Simulation summary

formula & case & theory & remark & stable charge state at the a-Y2O3 VBM [e] & most stable charge state when E_F lies at the CBM of a-Y2O3 [e] \\
\hline
O vacancy near the amorphous Y2O3/amorphous SiO2 interface & 0.7 Å into the amorphous Y2O3 from interface 1, at a site bonded to 1 Si + 3 Y & r²SCAN & one site in one model; shallow levels aren't counted; a nearby site is lower; a lower state of another sort isn't counted; a lower structure may be missing & 2 & 0.00 \\